Calculated properties

TaGe2 (I4/mmm, tetragonal)
functional: OFR2
computed band-gap energy: 0.00 eV
expt.: TaGe2 (phase not stated): band gap = 0 eV (metallic, no gap)

HgN4H8Cl2 (C2/m)
functional: HSE06
computed band-gap energy: 4.43 eV

V2La3O7 (I4/mmm, tetragonal)
functional: HSE06
remark: not the ground state
computed band-gap energy: 0.00 eV

PdNiF6 (R-3), spins parallel
functional: r²SCAN0
computed band-gap energy: 3.79 eV

AgCu3Zn4 (P4/mmm), -0.75% uniaxial strain along [001]
functional: r²SCAN+D3(BJ)
computed band-gap energy: 0.00 eV

Sn4CaSe5 (R-3m, rhombohedral)
functional: HSEsol
computed band-gap energy: 0.18 eV

double perovskite NiMoBa2O6
functional: PBEsol
remark: not the ground state
computed band-gap energy: 0.75 eV

SnSrAg2Se4 (I-42m, tetragonal)
functional: rMS-RPBEl
computed band-gap energy: 0.00 eV

CoCa8 (Fm-3m, cubic), under uniaxial strain of +1.5% in the [110] direction
functional: HSE12s
computed band-gap energy: 0.00 eV

Sc2O (P-3m1, trigonal)
functional: r²SCAN
computed band-gap energy: 0.00 eV

Ga3NiSc3Ge2 (P-62m, hexagonal)
functional: HSE06
computed band-gap energy: 0.00 eV

OsCrNb4B4 (P4/m, tetragonal)
functional: PBEsol
computed band-gap energy: 0.00 eV